Calculated properties

Calculations on Ag4Al3 in R3 with hybrid DFT (HSE06) yield an electronic DOS in a window of about ±0.4 eV centered on the Fermi energy of 0.256 states/eV per atom.
With vdW-DF2, we obtain for niobium on the vanadium site in Cr3Si-type V3Ni (substitution level 1/24) an electronic DOS in a window of about ±0.4 eV centered on the Fermi energy of 1.359 states/eV per atom.
Calculations on rhodium on the vanadium site in CsCl-type VRu (substitution level 1/16) with HSE12s yield an electronic DOS in a window of about ±0.4 eV centered on the Fermi energy of 0.562 states/eV per atom.
Calculations on Sc2MoAl3 in R-3m with MS-B86bl yield an electronic DOS in a window of about ±0.4 eV centered on the Fermi energy of 0.688 states/eV per atom.
Calculations on a neutral vacancy on the aluminum sublattice (site 1 of 5) in ordered In1.5Al2.5N3P in P3m1 (supercell of 64 atoms) with hybrid DFT (HSE06) yield an electronic DOS in a window of about ±0.4 eV centered on the Fermi energy of 0.123 states/eV per atom.
With SCAN, we obtain for Hf substituting for Ti in Be12Ti in I4/mmm (1 in 4) an electronic DOS in a window of about ±0.4 eV centered on the Fermi energy of 0.189 states/eV per atom.
Calculations on PdW15 in R-3m (pair in the far arrangement) with vdW-DF3-opt1 yield an electronic DOS in a window of about ±0.4 eV centered on the Fermi energy of 0.602 states/eV per atom.
Calculations on a neutral vacancy on the potassium sublattice (site 1 of 2) in K3Ta2PbO9 in P-3m1 (supercell of 30 atoms) with AM05 yield an electronic DOS in a window of about ±0.4 eV centered on the Fermi energy of 0.543 states/eV per atom.
With hybrid DFT (HSE06), we obtain for arsenic on the vanadium site in trirutile WV2O6 (substitution level 1/8) an electronic DOS in a window of about ±0.4 eV centered on the Fermi energy of 0.000 states/eV per atom, a total spin magnetic moment of the cell of 14 μB and a largest on-site spin moment of 1.679 μB.
Calculations on V substituting for Ti in TiW7 in P4/mmm (1 in 4) with HISS yield an electronic DOS in a window of about ±0.4 eV centered on the Fermi energy of 0.303 states/eV per atom.
Calculations on gallium on the silicon site in Sr2AgGeSi2 in Fmmm (substitution level 1/8) with vdW-DF3-opt1 yield an electronic DOS in a window of about ±0.4 eV centered on the Fermi energy of 0.288 states/eV per atom.
With r2SCAN+SOC, we obtain for a neutral palladium-on-tin antisite in Pd4NiCuSn2 in Pmmm (supercell of 32 atoms) (remark: doubtful: the average over energy may be far from the value at the Fermi level itself, and can even change the other way) an electronic DOS in a window of about ±0.4 eV centered on the Fermi energy of 0.452 states/eV per atom.
Calculations on SrFe2ZrO6 in Pmn21 with optPBE-vdW (remark: not the ground state) yield an electronic DOS in a window of about ±0.4 eV centered on the Fermi energy of 0.600 states/eV per atom, a near-EF spin polarization of -61.27 % and a largest on-site spin moment of 2.607 μB.
Calculations on a neutral vacancy on the lanthanum sublattice (18-fold site) in LaPdNi3B in P6/mmm (supercell of 36 atoms) with hybrid DFT (HSE06) yield an electronic DOS in a window of about ±0.4 eV centered on the Fermi energy of 0.233 states/eV per atom.
Calculations on Ca2Pt4ZnSn3 in P-4m2 with HSE12s yield an electronic DOS in a window of about ±0.4 eV centered on the Fermi energy of 0.423 states/eV per atom.
With revTPSS, we obtain for SnGeSi4 in P-3m1 an electronic DOS in a window of about ±0.4 eV centered on the Fermi energy of 0.125 states/eV per atom.
Calculations on Zn substituting for Au (site 3 of 3) in MgPd2Au5 in Pbam (1 in 20) with hybrid DFT (HSE06) yield an electronic DOS in a window of about ±0.4 eV centered on the Fermi energy of 0.210 states/eV per atom.
Calculations on Cs2HgF6 in Fm-3m with DFT (r2SCAN) yield an electronic DOS in a window of about ±0.4 eV centered on the Fermi energy of 0.609 states/eV per atom.
With DFT (r2SCAN), we obtain for TaSi2 in I4/mmm an electronic DOS in a window of about ±0.4 eV centered on the Fermi energy of 0.261 states/eV per atom.
Calculations on gold on the silver site in LaAg4Zn in F-43m (substitution level 1/16) with DFT (PBEsol) yield an electronic DOS in a window of about ±0.4 eV centered on the Fermi energy of 0.460 states/eV per atom.
Calculations on neutral lithium at an interstitial site in VSn4S5Se5 in P3m1 (supercell of 45 atoms) with BEEF-vdW yield an electronic DOS in a window of about ±0.4 eV centered on the Fermi energy of 0.317 states/eV per atom and a near-EF spin polarization of 48.50 %.
Calculations on a neutral vacancy on the bismuth sublattice (site 1 of 2) in La8SiBi5 in I-4 (supercell of 28 atoms) with r2SCAN+D3(BJ)-ATM yield an electronic DOS in a window of about ±0.4 eV centered on the Fermi energy of 0.957 states/eV per atom.
Calculations on MnAl2 in Fddd with DFT (PBEsol) yield an electronic DOS in a window of about ±0.4 eV centered on the Fermi energy of 0.595 states/eV per atom, a near-EF spin polarization of -58.35 % and a largest on-site spin moment of 1.161 μB.
With DFT (PBEsol), we obtain for CaRh3Sn2 in P6mm an electronic DOS in a window of about ±0.4 eV centered on the Fermi energy of 0.521 states/eV per atom.
With DFT (PBEsol), we obtain for hafnium on the lanthanum site in LaPtGe3 in I4mm (substitution level 1/5) an electronic DOS in a window of about ±0.4 eV centered on the Fermi energy of 0.329 states/eV per atom.
With BEEF-vdW, we obtain for manganese on the iridium site in IrNi2Zn4 in I4/mmm (substitution level 1/4) an electronic DOS in a window of about ±0.4 eV centered on the Fermi energy of 0.454 states/eV per atom, a near-EF spin polarization of -18.97 %, a total spin magnetic moment of the cell of 3.094 μB and a largest on-site spin moment of 2.969 μB.
With DFT (r2SCAN), we obtain for Mg substituting for Mn in MnCo2Sn in Fm-3m (1 in 8) an electronic DOS in a window of about ±0.4 eV centered on the Fermi energy of 0.589 states/eV per atom, a near-EF spin polarization of -7.30 %, a total spin magnetic moment of the cell of 37.57 μB and a largest on-site spin moment of 3.514 μB.
With hybrid DFT (HSE06), we obtain for a neutral Ge-on-Sn antisite in SnGe6 in R-3m (42-atom cell) an electronic DOS in a window of about ±0.4 eV centered on the Fermi energy of 0.022 states/eV per atom.
With hybrid DFT (HSE06), we obtain for silver on the palladium site (site 2 of 3) in Pd3Cu3In2 in Pmmm (substitution level 1/12) an electronic DOS in a window of about ±0.4 eV centered on the Fermi energy of 0.277 states/eV per atom.
Calculations on a neutral vacancy on the titanium sublattice (3-fold site) in Ti3Ta2Al2C3 in R-3m (supercell of 40 atoms) with DFT (PBEsol) yield an electronic DOS in a window of about ±0.4 eV centered on the Fermi energy of 0.412 states/eV per atom.
With hybrid DFT (HSE06), we obtain for a neutral hafnium-on-palladium antisite in HfFe4Pd in F-43m (supercell of 24 atoms) an electronic DOS in a window of about ±0.4 eV centered on the Fermi energy of 0.485 states/eV per atom, a near-EF spin polarization of -33.60 %, a total spin magnetic moment of the cell of 39.18 μB and a largest on-site spin moment of 2.915 μB.
With AM05, we obtain for silver on the rhodium site (site 2 of 3) in W4Rh5Zn in P4/mmm (20% Ag-doped) an electronic DOS in a window of about ±0.4 eV centered on the Fermi energy of 0.581 states/eV per atom.